According to r2SCAN, a neutral N-on-Si antisite (NSi) in Ti5Si3N (P63/mcm) (vs. pure elements, 36 atoms/cell) has a defect formation energy of 1.13 eV.

At the WC level, a neutral Ni-on-Pt antisite (NiPt) (4-fold site) in La2Pt3NiGa4 (P-4m2) (supercell of 30 atoms) shows a density of states within about 0.4 eV of the Fermi level of 0.702 states/eV per atom.

At the r2SCAN+D3(BJ) level, a Cl atom occupying a Se lattice site (ClSe) in α-CuInSe2 (site fraction 1/16) (remark: doubtful: it includes the strain energy of another functional's geometry) shows a substitution energy of 0.75 eV.

At the PBEsol level, Cu2Zn3 (Fdd2) shows a density of states within about 0.2 eV of the Fermi level of 0.229 states/eV per atom.

At the r2SCAN level, Li4MgZnCd2As4 (I-42m) shows a bulk modulus of 54 GPa.

According to PBEsol, TiV4Mo3 (P4/mmm) has a density of states within about 0.4 eV of the Fermi level of 1.243 states/eV per atom.

At the HSEsol level, an As atom occupying an Au lattice site (AsAu) in blue gold (AuIn2) (site fraction 1/8) shows a density of states within about 0.4 eV of the Fermi level of 0.294 states/eV per atom.

According to r2SCAN, a HfRuGa(10-10) slab (P-62m) (6.1 Å thick film) has a surface energy of 2.55 J/m2.

At the HSE06 level, a NaNpCO5(100) slab (Pmn21) (4.9 Å thick film) shows a theoretical band gap of 3.57 eV.

According to r2SCAN, a neutral As-on-N antisite (AsN) in In4NP2As (Pm) (supercell of 32 atoms) has a theoretical gap between filled and empty levels of 0.000 eV.

At the PBEsol level, a Cu atom occupying a Ru lattice site (CuRu) in CsCl-type RuSi (site fraction 1/16) shows a substitution energy of 2.49 eV.

According to r2SCAN+D3(BJ), PdZrMoSe6 (Cm) has a volume of 21.9 Å³/atom.

At the r2SCAN level, a HfCoSi(010) slab (Pnma) (5.7 Å thick film) shows a density of states within about 0.2 eV of the Fermi level of 0.574 states/eV per atom.

According to r2SCAN, a K2Li2ThS4(010) slab (C2/m) (8.2 Å thick film) has a theoretical smallest direct gap of 1.885 eV.

At the HSE06 level, the (100) surface of ZnTa2O6 (P42/mnm) (9.5 Å film) shows an electron affinity of 3.86 eV.

At the rVV10 level, a nanosheet of MnAsSe4 (C2/m) (2L) shows a work function of 5.58 eV.